Computed values

Crystal; Symmetry; Theory; Bulk elastic modulus [GPa]
Cr8Ru; I4/mmm; PBEsol; 250
Ca2Pt3O8; C2/m; r2SCAN; 131
RbTiSe2; R-3m; r²SCAN+rVV10; 49
Hf4Fe4Ge7; I4/mmm; r2SCAN; 140
Zn4TeSe3; R3m; r2SCAN; 60
Ra6VO8; Fm-3m; r2SCAN; 71
WGe; P213; r2SCAN; 224
TbPdAs; Pnma; r2SCAN; 116
Bi4InSe7; P-3m1; r²SCAN+rVV10; 33
Tm3Al4; Cmcm; r2SCAN; 76
PtSi7O16; C2; r2SCAN; 40
AgMg3Al4(HPO4)4(PO4)4·8H2O; P1; r2SCAN; 39
Sr2SiSe4; Ama2; r²SCAN+rVV10; 35
La3AlC3; Pmma; r²SCAN+rVV10; 66
ScSe2S; Cmcm; r²SCAN+rVV10; 62
ScTi9N9; P-1; PBEsol; 263